{"formula": "GaHF2 → GaF2 + H (gas phase)", "xc": "CCSD(T)//ωB97X-D3(BJ)", "remark": "not checked against measurements", "bond dissociation energy at 0 K [eV]": 3.46}
{"formula": "the gas-phase dissociation SiH2Me → SiHMe + H", "xc": "PBE0-D3(BJ)//ωB97X-D3(BJ)", "remark": "not checked against measurements", "bond dissociation energy at 0 K [eV]": 2.96}
{"formula": "InH3(CO) → InH2(CO) + H (gas phase)", "xc": "B2GP-PLYP-D3(BJ)//ωB97X-D3(BJ)", "remark": "not checked against measurements", "bond dissociation energy at 0 K [eV]": 3.00}
{"formula": "the gas-phase dissociation Hf(NH2)2(NMe2) → Hf(NH2)(NMe2) + NH2", "xc": "CCSD(T)//ωB97X-D3(BJ)", "remark": "not checked against measurements", "bond dissociation energy at 0 K [eV]": 4.17}
{"formula": "gas-phase diatomic CaCl dissociating to Ca + Cl", "xc": "PBE0-D3(BJ)//ωB97X-D3(BJ)", "remark": "not checked against measurements", "bond dissociation energy at 0 K [eV]": 4.29}
{"formula": "the gas-phase dissociation BOBr → BO + Br", "xc": "ωB97M-V//ωB97X-D3(BJ)", "remark": "not checked against measurements", "bond dissociation energy at 0 K [eV]": 4.42}
{"formula": "gas-phase dissociation WO2(OH)(OtBu) → WO(OH)(OtBu) + O", "xc": "ωB97M-V//ωB97X-D3(BJ)", "remark": "not checked against measurements", "bond dissociation energy at 0 K [eV]": 6.80}
{"formula": "cleavage of the W(NH2)2–NH2 bond in gas-phase W(NH2)3", "xc": "PBE0-D3(BJ)//ωB97X-D3(BJ)", "remark": "not checked against measurements; a ground state's spin is unsure", "bond dissociation energy at 0 K [eV]": 4.08}
{"formula": "SeHCl → SeCl + H (gas phase)", "xc": "PBE0-D3(BJ)//ωB97X-D3(BJ)", "remark": "not checked against measurements", "bond dissociation energy at 0 K [eV]": 2.91}
{"formula": "the gas-phase dissociation Sn(vinyl)3 → Sn(vinyl)2 + C2H3", "xc": "B2GP-PLYP-D3(BJ)//ωB97X-D3(BJ)", "remark": "not checked against measurements", "bond dissociation energy at 0 K [eV]": 1.81}
{"formula": "the gas-phase dissociation CFClBr2 → CClBr2 + F", "xc": "PBE0-D3(BJ)//ωB97X-D3(BJ)", "remark": "not checked against measurements", "bond dissociation energy at 0 K [eV]": 4.29}
{"formula": "gas-phase dissociation IrCp(CO)(NH3) → Ir(CO)(NH3) + Cp", "xc": "B2GP-PLYP-D3(BJ)//ωB97X-D3(BJ)", "remark": "not checked against measurements", "bond dissociation energy at 0 K [eV]": 3.14}
{"formula": "gas-phase dissociation AsH2(OiPr) → AsH2 + OiPr", "xc": "ωB97M-V//ωB97X-D3(BJ)", "remark": "not checked against measurements", "bond dissociation energy at 0 K [eV]": 2.82}
{"formula": "gas-phase dissociation GaHEt2 → GaHEt + C2H5", "xc": "CCSD(T)//ωB97X-D3(BJ)", "remark": "not checked against measurements", "bond dissociation energy at 0 K [eV]": 3.05}
{"formula": "the gas-phase dissociation AlMe2(O2CH) → AlMe(O2CH) + CH3", "xc": "r2SCAN-D4//ωB97X-D3(BJ)", "remark": "not checked against measurements", "bond dissociation energy at 0 K [eV]": 3.42}
{"formula": "gas-phase dissociation CoCp(CO)2 → Co(CO)2 + Cp", "xc": "B2GP-PLYP-D3(BJ)//ωB97X-D3(BJ)", "remark": "not checked against measurements; spin-contaminated", "bond dissociation energy at 0 K [eV]": 3.83}
{"formula": "gas-phase dissociation Se(iPr)Cl → Se(iPr) + Cl", "xc": "PBE0-D3(BJ)//ωB97X-D3(BJ)", "remark": "not checked against measurements", "bond dissociation energy at 0 K [eV]": 2.75}
{"formula": "cleavage of the MoCl2–CO bond in gas-phase MoCl2(CO)", "xc": "ωB97M-V//ωB97X-D3(BJ)", "remark": "not checked against measurements; a ground state's spin is unsure", "bond dissociation energy at 0 K [eV]": 0.98}
{"formula": "CH2FCF3 → CF3CH2 + F (gas phase)", "case": "parent molecule: 1,1,1,2-tetrafluoroethane", "xc": "CCSD(T)//ωB97X-D3(BJ)", "remark": "not checked against measurements", "bond dissociation energy at 0 K [eV]": 4.69}
{"formula": "cleavage of the FeI2(CO)–CO bond in gas-phase FeI2(CO)2", "xc": "ωB97M-V//ωB97X-D3(BJ)", "remark": "not checked against measurements; a ground state's spin is unsure", "bond dissociation energy at 0 K [eV]": 0.54}
{"formula": "gas-phase dissociation TiCp(NH2) → TiCp + NH2", "xc": "PBE0-D3(BJ)//ωB97X-D3(BJ)", "remark": "not checked against measurements; a ground state's spin is unsure", "bond dissociation energy at 0 K [eV]": 4.14}
{"formula": "the gas-phase dissociation GeCl2Br → GeCl2 + Br", "xc": "CCSD(T)//ωB97X-D3(BJ)", "remark": "not checked against measurements", "bond dissociation energy at 0 K [eV]": 1.32}
{"formula": "B(CF3)Cl2 → B(CF3)Cl + Cl (gas phase)", "xc": "ωB97M-V//ωB97X-D3(BJ)", "remark": "not checked against measurements", "bond dissociation energy at 0 K [eV]": 5.32}
{"formula": "the gas-phase dissociation AlH2(NMe2) → AlH(NMe2) + H", "xc": "r2SCAN-D4//ωB97X-D3(BJ)", "remark": "not checked against measurements", "bond dissociation energy at 0 K [eV]": 3.46}
{"formula": "the gas-phase dissociation SeBr → Se + Br", "xc": "PBE0-D3(BJ)//ωB97X-D3(BJ)", "remark": "not checked against measurements", "bond dissociation energy at 0 K [eV]": 2.45}
{"formula": "MoH6 → MoH5 + H (gas phase)", "xc": "ωB97M-V//ωB97X-D3(BJ)", "remark": "not checked against measurements", "bond dissociation energy at 0 K [eV]": 2.54}
{"formula": "the gas-phase dissociation MeSH → CH2SH + H", "case": "parent molecule: methanethiol", "xc": "B2GP-PLYP-D3(BJ)//ωB97X-D3(BJ)", "remark": "not checked against measurements", "bond dissociation energy at 0 K [eV]": 3.94}
{"formula": "the gas-phase dissociation WH2F2 → WHF2 + H", "xc": "PBE0-D3(BJ)//ωB97X-D3(BJ)", "remark": "not checked against measurements; a ground state's spin is unsure", "bond dissociation energy at 0 K [eV]": 2.87}
{"formula": "cleavage of the Sn(OAc)–OAc bond in gas-phase Sn(OAc)2", "xc": "r2SCAN-D4//ωB97X-D3(BJ)", "remark": "not checked against measurements", "bond dissociation energy at 0 K [eV]": 3.90}
{"formula": "gas-phase dissociation P(NMe2) → P + NMe2", "xc": "B2GP-PLYP-D3(BJ)//ωB97X-D3(BJ)", "remark": "not checked against measurements", "bond dissociation energy at 0 K [eV]": 2.78}
{"formula": "BBrI2 → BI2 + Br (gas phase)", "xc": "r2SCAN-D4//ωB97X-D3(BJ)", "remark": "not checked against measurements", "bond dissociation energy at 0 K [eV]": 4.04}
{"formula": "gas-phase dissociation HfCl3(acac) → HfCl2(acac) + Cl", "case": "acac: acetylacetonato", "xc": "r2SCAN-D4//ωB97X-D3(BJ)", "remark": "not checked against measurements", "bond dissociation energy at 0 K [eV]": 4.21}